First-principles data

compound, space group, case, functional, remark, result
SrCo4Zn8, "I4/mmm, #139", -, r²SCAN + SOC, -, "orbital moments (spins along c, Sr) -0.001 μB; orbital moments (spins along a, Sr) -0.002 μB"
amorphous Ti0.7Si0.3O1.22N0.52 deposited on 4H-SiC, -, -, r²SCAN with hybrid band edges, a learned potential made the glass; this method failed a lab check: barrier for electrons, electron barrier -0.387 eV
MgCoIrAl, "F-43m, #216", -, r²SCAN + SOC, -, "orbital moments (spins along [1 −1 1], Co) 0.025 μB; orbital moments (spins along [110], Co) 0.022 μB"
In(101) on a LiAlO2(100) substrate, -, -, r²SCAN+rVV10, -, spacing 2.58 Å
Cu2CdSiSe4, Pmn21, -, GW (G0W0@r²SCAN), -, computed least direct gap 1.61 eV; computed band gap with spin-orbit coupling 1.59 eV; computed least direct gap with spin-orbit coupling 1.59 eV
V6Mn5Fe, "Immm, #71", -, r²SCAN + SOC, -, "orbital moments (spins along c, Fe) 0.041 μB; orbital moments (spins along a, Fe) 0.041 μB"
HfFeIrAl, "F-43m, #216", holes, HSE06 + SOC, -, "highest power factor over relaxation time (with a coefficient of at least 100 microvolt per K, 600 K) 13 ×10¹⁰ W/(m K² s)"
monolayer GaSe contacted by Ga(010), -, -, r²SCAN+rVV10, -, change of vacuum level on adding the sheet -0.162 eV
Ni2IrPt3, "Cmmm, #65", -, r²SCAN + SOC, -, magnetic anisotropy constant 0.10 MJ/m³; magnetic anisotropy energy 0.026 meV per magnetic atom
Sc4NS, "C2/m, #12", -, r²SCAN, -, quadrupole coupling size (S) 3.10 MHz; highest NQR line (S) 1.73 MHz
Rb2PbCl6, "Fm-3m, #225", holes, HSE06 + SOC, -, Seebeck coefficient at 600 K (doping 1e+18 per cm³) 829 μV/K; Seebeck coefficient at 600 K (doping 1e+19 per cm³) 631 μV/K; Seebeck coefficient at 600 K (doping 1e+20 per cm³) 433 μV/K; Seebeck coefficient at 600 K (doping 1e+21 per cm³) 240 μV/K
Ba2IrAgC, "P4/mmm, #123", 193Ir Mössbauer parameters, r²SCAN, -, quadrupole splitting (Ir) -14.08 mm/s; field gradient Vzz (Ir) -91.3 ×10²¹ V/m²; field gradient's asymmetry (Ir) 0.00
MgPdPt2O6, "Cmmm, #65", -, r²SCAN, -, electron polaron mass 2.7 m_e; hole polaron mass 1.9 m_e
RbAuNpTe3, "Cmcm, #63", -, r²SCAN+rVV10, -, field gradient Vzz (Au) -5.67 ×10²¹ V/m²; field gradient's asymmetry (Au) 0.10
Sr3Al3Ge2SbO14, "P321, #150", "gallium-on-germanium substitution, Δμ at the growth limit of lowest defect ΔHf", r²SCAN with HSE06 band edges, further charges may be stable, formation energy with Fermi level in mid gap 0.55 eV
Rb2KHg3F12, "P-1, #2", -, r²SCAN, -, volume 19 Å³/atom